First-principles data

HSE run on CdBa2Te3 (Pnma) finished: theoretical minimum direct band gap = 2.16 eV
Boltzmann equation in r2SCAN+U run on MoLaO3 (Pnma), temperature: 300 (remark: without scattering by spins) finished: isotropically averaged lattice contribution to the thermal conductivity at 300 K (DFT+U, r2SCAN functional) = 5.25 W/mK, lattice thermal conductivity along the least conductive direction at 300 K (BTE, r2SCAN+U) = 5.04 W/mK, κ_lat anisotropy ratio (max/min) at 300 K from BTE calculations using r2SCAN with a Hubbard U correction = 1.07
r2SCAN with the coupling to phonons run on Zn4Zr3Mg (I4/mmm) finished: electronic heat capacity coefficient γel (r2SCAN functional) = 8.42 mJ/(mol K²)
a learned potential, Reuss's bound at 300 K, on a structure that the potential relaxed and DFT didn't run on Ca4MnTiO8 (P-1) finished: Reuss bulk modulus at 300 K from a machine-learning interatomic potential = 147.9 GPa
anisotropic Eliashberg theory in r2SCAN run on LuBeGe (P-6m2) finished: Tc (anisotropic Eliashberg, r2SCAN) = 0.1 K
r2SCAN+U run on W2Cu3O9 (Pnma) finished: volume per atom = 14 A^3/atom
r2SCAN+U run on CaLaCr2O6 (Pmn21) finished: theoretical minimum direct band gap = 0.33 eV
r²SCAN run on InCd2LiSe4 (Cm) finished: bulk modulus = 41 GPa